First-principles data

Task: estimate the r²SCAN+SOC result for Zr5FeSn3 (P63/mcm).
Answer: spin magnetisation 0.07 T

Task: estimate the r²SCAN+SOC result for MnPd9Al2 (P4/mmm).
Answer: spin magnetisation 0.29 T

Q: What does r²SCAN+SOC give for V4Fe2N (Fd-3m)?
A: The spin magnetisation is 0.62 T.

Q: What does r²SCAN+SOC give for NbFeNiAl (F-43m)?
A: The spin magnetisation is 0.44 T.

Q: What does r²SCAN+SOC give for Li4TiF7 (Imm2)?
A: The spin magnetisation is 0.08 T.

Q: What does r²SCAN+SOC give for Zr3Co7Cu2 (R-3m)?
A: The spin magnetisation is 0.46 T.

Q: What does r²SCAN+SOC give for NbCrMnGa (F-43m)?
A: The spin magnetisation is 0.63 T.

Q: What does r²SCAN+SOC give for Sc2CoIn (P4/mmm)?
A: The spin magnetisation is 0.16 T.